[PET-MAD-S 1.6 (machine-learned potential)] MgZnSeS (space group P1, No. 1), lattice fixed to that of MgCdSeS (remark: without LO-TO splitting): highest phonon wavenumber at q = 0 (without LO–TO splitting) = 301 cm⁻¹
[DFT-PBEsol] ordered InAs0.4Sb0.6 (space group R3m, No. 160), (11-20) in-plane biaxial strain of -0.75%: energy difference ΔE with respect to the unstrained lattice = 0.878 meV/atom, avg. in-plane stress (+ = tension) = -0.602 GPa
[DFT-PBEsol] Y2Pt2In (space group Immm, No. 71): Debye temperature ΘD from the average sound velocity = 230.3 K
[Stillinger-Weber (force field)] HgCd4SeTe4 (space group R3m, No. 160), (0001) in-plane biaxial strain of +0.75%: energy difference ΔE with respect to the unstrained lattice = 0.973 meV/atom, avg. in-plane stress (+ = tension) = 0.630 GPa
[DFT-HSE06] YNiO3 (space group R-3c), on the lattice of LaNiO3: net magnetic moment μ = 0.20 μB per atom
[DFT-r2SCAN] Hg4SSeTe2 (space group P3m1, No. 156): E_f = -0.19 eV per atom
[rSCAN] ordered Ge0.75Si0.25 (space group Pmma, No. 51), (010) in-plane biaxial strain of -3%: energy difference ΔE with respect to the unstrained lattice = 24.08 meV/atom, avg. in-plane stress (+ = tension) = -5.980 GPa
[DFT (LDA)] LiBaSb (space group P6_3/mmc, No. 194): E_f = -1.06 eV per atom